Simulation summary

formula	space group	case	theory	remark	formation energy from the elements [eV per atom]
Ge10SnSi3C2	Cm	-	GGA-PBEsol	-	0.30
TaMo3Ge4Si4	Pm	-	HSE	-	-0.33
Cu3Ge	P63/mmc	-	PBEsol+D3(BJ)	doubtful: it includes the strain energy of another functional's geometry	-0.05
ZrGaSe	P4/nmm	-	r2SCAN+rVV10	doubtful: it includes the strain energy of another functional's geometry	-1.11
Co3NiS8	C2/m	-	HSE	doubtful: it includes the strain energy of another functional's geometry	-0.26
GeSSe	Pmm2	two-dimensional crystal, number of layers: 1	DFT-LDA	-	-0.20
Sr3CaY2O6	Cm	-	GGA-PBEsol	-	-2.88
OsRu2Pd4	C2/m	-	BEEF-vdW	-	0.17
TiTaAl2C4	C2/m	-	DFT-LDA	doubtful: it includes the strain energy of another functional's geometry	-0.14
Cu8In	Immm	-	GGA-PBEsol	-	0.02
Cu2CdSnSe3Te	Cm	-	r²SCAN	-	-0.40
V3Cr3Pd2	R32	-	SevenNet-0 (machine-learned potential)	-	-0.07
Au2AgZn	P4/mmm	-	r²SCAN	-	-0.16
InGa5Al2As8	C2	-	r2SCAN+rVV10	-	-0.46
Sr4Mg4GaSn3	Pm	-	r²SCAN	-	-0.59
LaOAt	P4/nmm	two-dimensional crystal, number of layers: 1	r2SCAN+D3(BJ)	-	-3.09